{"compound": "perovskite-type ScRh3B", "system": "Ti(Sc) defect, dopant: Ti, 25%", "method": "PBE", "DOS near EF (about ±0.4 eV) [states/eV per atom]": 0.472}
{"compound": "orthorhombic Ti2CoNiSi8", "space_group": "No. 65", "system": "Sc(Ti) defect, substitution level 1/4", "method": "r²SCAN", "DOS near EF (about ±0.4 eV) [states/eV per atom]": 0.338}
{"compound": "Zr2CN", "space_group": "Pmmm", "system": "under +3% of biaxial strain in the (100) plane ({110} on the underlying cubic axes)", "method": "r²SCAN", "DOS near EF (about ±0.4 eV) [states/eV per atom]": 0.241}
{"compound": "orthorhombic RhCo2Ni", "space_group": "No. 25", "method": "LDA", "DOS near EF (about ±0.4 eV) [states/eV per atom]": 1.242, "spin polarization ratio near the Fermi energy [%]": -33.62, "largest atomic spin magnetic moment [μB]": 1.770}